third intermediate in the aqueous cleavage of the Si-Si bond of SiF3-SiF3 (a cluster model of silicon) by F⁻, 3 further explicit waters, etchant at 1 mol/L, associative path; at this point: with the bond broken and a new group on the center
functional: ωB97M-V/SMD//B3LYP-D4
IAO charge on the central Si atom: 2.08 e
leaving Si atom charge (IAO): 0.96 e
new-bond Si–O Wiberg index: 0.58

short-circuited Ru(0001)/Pca2_1-HfO2(001)/Ru(0001) heterostructure, 8 cation planes thick, hcp Ru strained to fit the film, abrupt single-domain model, polarization counted from cubic fluorite, polarized from bottom to top, with one O moved from the film's outermost layer into the electrode at the top interface, one per 79 Å², neutral cell
functional: r2SCAN+rVV10
remark: this method missed its lab check; the electrode is strained by up to 6.4%
energy to remove that O from the film and insert it into the electrode: 4.38 eV

Ti substituting for Co at the coincidence interface of Si-terminated CoSi2(111) with Ti(0001), one solute atom per 0.86 nm², matched at 7:12 surface cells, rotated by 10.9°, Ti strained by -2.2% and -2.2%
functional: DFT (PBEsol)
remark: not checked against measurements; an idealized interface, with no sites tried inside the Ti; the partner has distorted; holds only for this coverage, and its sign changes in a wider cell; the interface was relaxed in a higher electronic state; the solute relaxes over 1 Å off that site
segregation energy from its most stable form, off the lattice sites beside an empty Co site, in bulk CoSi2 (negative if bound) (most stable site): -0.11 eV

reaction MoH2(EtCp)2* + O* → MoH2(EtCp)* + cyclo[C(CH2CH3)(O)CHCHCHCH]* on Mo(110) precovered with 9.1 O per nm², slab cell with a surface area of 1.75 nm²
functional: harmonic transition-state theory on r2SCAN+rVV10//rev-vdW-DF2
remark: the same calculation in rev-vdW-DF2 missed its lab check on clean surfaces' barriers; an adsorbate's ring lies on the surface, and has nearly left its metal; the barrier may be too low, as DFT didn't follow the whole path; DFT didn't follow the whole path; may be too fast, as any rise to the separated fragments isn't counted
lg(kf/s⁻¹) at 200 °C, site-normalised, unit coverages: -9.5
lg(kf/s⁻¹) at 300 °C, site-normalised, unit coverages: -5.8
lg(kf/s⁻¹) at 400 °C, site-normalised, unit coverages: -3.2

amorphous InGaZnO4 quenched at 3 K/ps, O atom (bonded to 1 Ga and 2 Zn; 2.74 Å from the defect) at an O vacancy with one H 4.4 Å away (charge +1; as H on metal; the missing O was bonded to 2 Ga and 1 Zn; the metals nearest to the vacant site are Ga at 1.8 Å, Ga at 2.0 Å, Zn at 2.7 Å, Zn at 2.9 Å and Zn at 3.2 Å)
functional: HSE06 on r2SCAN geometries
remark: such values missed their lab check; a learned potential made the glass
¹⁷O quadrupolar coupling constant C_Q: 5.52 MHz

amorphous mixed oxide of indium, gallium and zinc in the atomic proportions 2:3:1, Ga atom (bonded to 4 O; 2.40 Å from the defect) at interstitial H (charge -1; as H on metal; nearest metals Ga at 1.5 Å, Ga at 2.4 Å, Ga at 2.8 Å, Ga at 3.1 Å and Ga at 3.3 Å)
functional: HSE06 on r2SCAN geometries
remark: such values missed their lab check; a learned potential made the glass; usually not the lowest form at this charge; includes a lasting rearrangement of the glass
⁷¹Ga QCC (C_Q): 19.8 MHz

Ru2Al3 [I4/mmm], B bound to the Al vacancy, most stable Al vacancy site, B with 4 Ru and 1 Al neighbors
functional: r2SCAN+rVV10 on rescaled r2SCAN geometries
remark: not checked against measurements
Eb of interstitial B to the vacancy (no ZPE, Eb > 0 for attraction): 3.00 eV
zero-point-corrected vacancy binding energy E_bind of interstitial B (ZPE from r2SCAN, positive when binding is favorable): 3.03 eV

amorphous SiO2 with a surface OH density of 4.1 nm⁻², Si atom (in C2H5OSi; bonded to O, and to 3 O of the surface) of the adsorbed product of the step O-H* + (O)2Si(OEt)2* → (O)3Si(OEt)* + EtOH (earlier: Si(OEt)4 binds at O-H and loses OEt as EtOH, then the grafted group loses OEt as EtOH to another O-H), coverage 0.69 × 10¹⁴ cm⁻²
functional: PBEsol ΔSCF on r2SCAN+rVV10 geometries
remark: its lab check passed, but had no case like this; one small patch, and a learned potential made the glass; the surface is metastable, as it has a lower form; the product may have lower forms
Si 2p3/2 binding energy (referenced to the vacuum level of the adsorbate-free surface, calibrated to one measured line): 108.54 eV
Si 2p3/2 chemical shift referenced to the substrate's own Si 2p3/2 line: -0.05 eV

tantalum heminitride (Ta2N) [P-3m1], freestanding 1.96 nm (0001) film, slab of 12 atomic planes cleaved to leave Ta 1.26 Å above the underlying N plane on each face, conduction along [1-100] at 300 K
functional: PBEsol + non-self-consistent spin-orbit coupling on rescaled r2SCAN geometries
remark: not checked against measurements
Sharvin conductance per width GSh/W at a Fermi-level offset of -0.2 eV: 15.5 G₀/nm
Sharvin conductance per width GSh/W at a Fermi-level offset of -0.1 eV: 15.2 G₀/nm
Sharvin conductance per width GSh/W at a Fermi-level offset of +0.1 eV: 13.9 G₀/nm
Sharvin conductance per width GSh/W at a Fermi-level offset of +0.2 eV: 14.2 G₀/nm

amorphous In-Zn mixed oxide with a molar In-to-Zn ratio of 5:1, O atom (bonded to 3 In and 1 Zn; 2.65 Å from the defect) at interstitial H (charge -1; as a hydroxyl; nearest metals Zn at 2.5 Å, In at 2.6 Å, In at 2.9 Å, In at 2.9 Å and In at 3.0 Å)
functional: r2SCAN meta-GGA
remark: not checked against measurements; a learned potential made the glass; it may ionize in a larger cell; metals trap two of the electrons, and in HSE06 such forms are almost never as stable as charge +1; without the cell's charged background, about 0.2 eV higher per unit of positive charge; with the core hole its sign may differ
ΔEB(O 1s, initial state) with respect to the pristine-film O average: 0.00 eV
initial-state O 1s core-level binding energy shift relative to the same atom in the defect-free structure: -0.35 eV

N on O's site in a stack of amorphous HfO2 and amorphous SiO2 between TiN(001) electrodes with 1.7 more O per nm², 7.2 Å from the electrode's outer plane at interface 1 (with the amorphous HfO2), in the amorphous HfO2, at a site bonded to 3 Hf, 8.6×10¹³ per cm²
functional: HSE06 hybrid DFT
remark: one site in one model; includes a wider rearrangement of the stack; not checked against measurements
formation energy at the metal gate Fermi level, chemical potentials from N2 and O2 molecules: 2.75 eV

gaseous ReF, name: rhenium monofluoride
functional: binary-encounter-Bethe (BEB) theory on G0W0 levels//ωB97X-D3(BJ)
remark: not checked against measurements; a ground state's spin is unsure
total electron-impact ionization cross section Q_ion(50 eV): 7.35 Å²
total electron-impact ionization cross section Q_ion(70 eV): 7.60 Å²
total electron-impact ionization cross section Q_ion(100 eV): 7.38 Å²
total electron-impact ionization cross section Q_ion(200 eV): 5.98 Å²
total electron-impact ionization cross section Q_ion(500 eV): 3.62 Å²
total electron-impact ionization cross section Q_ion(1000 eV): 2.22 Å²

trimolybdenum silicide (Mo3Si) [Pm-3n], B in an interstitial position (B_{i}), other low-energy B position, 5 Mo + 2 Si coordination, distance to nearest ideal Mo site 1.51 Å
functional: RPBE on rescaled r2SCAN geometries
remark: not checked against measurements
energy relative to the most stable r2SCAN site (B with 1 Si and 4 Mo neighbors) excluding zero-point energy: 0.08 eV

4H-SiC(000-1), with one H on each top C atom, after replacing 6.1 H per nm² by Br, reaction H(surface) + 1/2 Br2(g) → Br(surface) + 1/2 H2(g), 0.98 nm² cell
functional: RPBE//r2SCAN+rVV10
remark: r2SCAN+rVV10 missed its lab check on metals; on the hexagonally stacked one of this polytype's two terraces
average reaction energy from zero to this coverage: 0.72 eV

the gas-phase ligand exchange SnH2(CH3)2 + AlH3 → SnH3(CH3) + AlH2(CH3)
functional: CCSD(T)//ωB97X-D3(BJ)
remark: not checked against measurements; its basis overbinds saddles with such heavy atoms, so the barrier is probably too low
298 K activation enthalpy for the singlet channel measured from the separated-reactant asymptote: 34.7 kJ/mol

Mo(N(CH3)2)4(NH2)* → Mo(N(CH3)2)4* + NH2* over Mo/N-terminated β-Mo2N(001)
functional: optB88-vdW//rev-vdW-DF2
remark: this method puts whole depositions too far uphill
reaction energy at infinite separation of the adsorbed species: 0.11 eV

amorphous Ga2O3, O atom (bonded to 3 Ga; 2.72 Å from the defect) at an O vacancy (charge 0; the missing O was bonded to 3 Ga; nearest metals Ga at 1.4 Å, Ga at 1.6 Å, Ga at 2.3 Å, Ga at 3.1 Å and Ga at 3.6 Å)
functional: LAK on r2SCAN geometries
remark: such values missed their lab check; a learned potential made the glass
¹⁷O quadrupolar coupling constant C_Q: 4.74 MHz

Mo at the Σ9 (114)[1-10] symmetric tilt grain boundary in fcc Ir, substituted for Ir, areal solute concentration 3.19 atoms/nm²
functional: PBEsol + spin-orbit coupling + Landauer transport
remark: the same calculation in r2SCAN missed its lab check on pure metals' clean boundaries; a lower structure may exist; may not be converged
change in specific resistance relative to the clean grain boundary: 0.146 fΩ m²
areal resistance: 0.731 fΩ m²
electron reflection coefficient R (mean): 58.7 %
Landauer conductance per unit cross-sectional area: 0.8041 ×10¹⁵ S/m²

reaction Al(hfac)(CH3)* → Al(CH3)* + hfac* on Al/Cu-terminated θ-CuAl2(101), hfac: hexafluoroacetylacetonate
functional: harmonic transition-state theory on RPBE//rev-vdW-DF2
remark: the saddle has no imaginary mode on a rigid slab
log10 of the forward rate constant in s⁻¹ at 200 °C: 0.4
log10 of the forward rate constant in s⁻¹ at 300 °C: 2.7
log10 of the forward rate constant in s⁻¹ at 400 °C: 4.3

amorphous mixed oxide of indium, gallium and zinc in the atomic proportions 2:1:2, O atom (bonded to 2 In and 1 Zn; 3.63 Å from the defect) at interstitial H (charge +1; as a hydroxyl; nearest metals Zn at 2.4 Å, Zn at 2.5 Å, Zn at 2.5 Å, In at 2.6 Å and In at 3.0 Å)
functional: LAK on r2SCAN geometries
remark: such values missed their lab check; a learned potential made the glass; includes a lasting rearrangement of the glass
¹⁷O quadrupolar coupling constant C_Q: 4.94 MHz

hydrogen adatom on Si-terminated IrSi(011) (lattice axes b < a < c) bearing 5.1 preadsorbed Cl atoms per square nanometre, slab cell with a surface area of 1.57 nm²
functional: RPBE//rev-vdW-DF2
remark: the same calculation in rev-vdW-DF2 missed its lab check on clean surfaces
ΔEf (vs. H2(g)): -0.38 eV
coverage-induced change in adsorption energy from the clean surface (positive if weaker): -0.15 eV

Cl-decorated V_O near the interface between amorphous HfO2 and monolayer WS2, depth in a-HfO2 = 1.1 Å, relative to interface 1
functional: HISS
remark: one site in one model; the defect moves or rebonds away from this site; a lower structure may be missing; not checked against measurements
passivation reaction energy (negative = exothermic) with Cl2 molecules as the reservoir, EF at mid-gap of monolayer WS2: -0.91 eV
passivation reaction energy (negative if exothermic) from HCl, releasing 1/2 H2 (Fermi level at mid-gap of monolayer WS2): 0.11 eV

bare (10-10) face of beta-Si3N4, C atom (in C5H7O2; bonded to 3 H and C; one of 2 alike) of reacted acetylacetone (enol) (split into C5H7O2 (on Si) and H (on N)), coverage 0.76 × 10¹⁴ cm⁻²
functional: r2SCAN ΔSCF on r2SCAN+rVV10 geometries
remark: its lab check passed, but had no case like this; other products may be lower; less sure, as electrons probably drifted into a level that the hole pulls down
C 1s binding energy (referenced to the vacuum level of the adsorbate-free surface, calibrated to one measured line): 290.97 eV

Si_Ga near the interface of the Si3N4-capped polar faces of GaN, d = 1.5 Å from interface 2 into GaN, (000-1) N-face of GaN abutting Si3N4, NN: 4 N
functional: HSE06 hybrid DFT
remark: one site in one model
spin-only total magnetic moment of the supercell, charge state +1: 0.00 μB
shortest bond length of the Si atom, to N, charge state +1: 1.688 angstrom
Q(Si) from IAO analysis, charge state +1: 1.44 e

hydrolysis of the Si–O bond of Si(CH3)(OH)2-OSiH3 (a low-k organosilicate cluster model) in aqueous solution, extra explicit H2O: 2, medium: pure water, mechanism: associative
functional: LC-ωPBE-D3(BJ)/SMD//B3LYP-D4
remark: this method missed its lab check
Gibbs free energy barrier at 25 °C (largest rise from the reactants or any preceding minimum): 115.9 kJ/mol
log10 k (Eyring, per bond, k in s⁻¹, 25 °C, pure water): -7.5

nickel (Ni) [Fm-3m], (1 0 0) surface, no reconstruction
functional: LDA on rescaled PBEsol geometries
remark: not checked against measurements
work function: 5.34 eV
measured: work function 4.89 eV (fcc, single crystal, (100) face, thermionic emission)

wurtzite AlN [P63mc], Li on Al's site next to interstitial H, charge -1, C3v symmetry, local vibrational mode: the 2nd highest of 2, mostly of atoms other than the defect's H and Li, in a phonon gap
functional: r2SCAN meta-GGA
mode kinetic energy fraction on N at 2.36 Å from the defect's Li: 0.14
proportion of the vibrational mode's kinetic energy carried by an N neighbour 1.92 Å away from the Li of the defect (greatest share of 3 such neighbours): 0.09
fractional contribution to the mode's kinetic energy from the 2nd largest contributor of 3 nitrogen atoms 1.92 Å from the defect's lithium: 0.07
kinetic energy distribution (KED) fraction for the 3rd most contributing of 3 N atoms located 1.92 Å from the defect Li: 0.06
proportion of the vibrational mode's kinetic energy carried by an Al neighbour 2.57 Å away from the Li of the defect (greatest share of 3 such neighbours): 0.03
mode kinetic energy fraction on N at 1.01 Å from the defect's H: 0.03

hexacoordinate site on the (100) face of ScF3, ligand transfer F* + BCl3 → Cl* + BFCl2, which hands Cl to a top Sc atom (originally bonded to 6 F), 1.62 nm² slab cell
functional: HSE06-D3(BJ)//r2SCAN+rVV10
remark: not checked against measurements
ΔE_ads before reaction (negative if bound): -1.17 eV
reaction energy ΔE = E(separated products) − E(separated reactants): -0.50 eV
ΔE_rxn (separated reactants → adsorbed products, before desorption): -1.79 eV
reaction energy of the product desorption step: 1.29 eV

clean GaP(110) surface, reaction Mg(C5H5)2(g) → MgC5H5* + C5H5* (dissociative adsorption; MgC5H5 goes to the P atom and C5H5 to the Ga atom) at two bonded surface atoms (bare Ga and bare P), in-plane supercell area 1.25 nm²
functional: transition-state theory on HSE06-D3(BJ)//r2SCAN+rVV10
remark: r2SCAN+rVV10 missed its lab check on barriers
log₁₀ of the first-order rate constant for reaction from the adsorbed state, in s⁻¹, at 400 °C: 3.1
log₁₀ of the first-order rate constant for reaction from the adsorbed state, in s⁻¹, at 550 °C: 4.9
log₁₀ of the first-order rate constant for reaction from the adsorbed state, in s⁻¹, at 700 °C: 6.1

initially clean W(110) with 1.2 H atoms added per nm², recoil ejection of W from the surface, outward normal recoil of W (10 W-W, 1 W-H surface bonds, depth 1.10 Å below the top atom), cell area 0.85 nm², 0 K
functional: PBEsol on r2SCAN geometries
remark: the same calculation in r2SCAN missed its lab check on differences between elements' cohesive energies; the free atom's calculated spin isn't the real one's
unrelaxed removal energy of neutral W (all atoms fixed): 11.32 eV

rutile TiO2 [P42/mnm], W on Ti's site, charge 0, spin 1, about Cs symmetry, nucleus: Ti with 6 O at 1.88 to 2.01 Å, 2.89 Å from the atom with the most spin
functional: r2SCAN on HSE06 geometries
remark: not checked against measurements
e²qQ/h of ⁴⁷Ti: 20.6 MHz

amorphous In-Zn oxide (In:Zn = 1:5), O atom (neighbours Zn at 1.94 Å (which has 4 O), Zn at 1.99 Å (4 O), In at 2.11 Å (5 O), In at 2.30 Å (5 O); 2.43 Å from the defect) at an O vacancy holding one H (charge +1; as H on metal; the missing O was bonded to 2 In and 2 Zn; nearest metals Zn at 2.0 Å, In at 2.2 Å, Zn at 2.3 Å, In at 2.4 Å and In at 2.8 Å)
functional: HSE06 on r2SCAN geometries
remark: such values missed their lab check; a learned potential made the glass
¹⁷O quadrupolar coupling constant C_Q: -1.50 MHz
asymmetry parameter of the nuclear quadrupole interaction: 0.65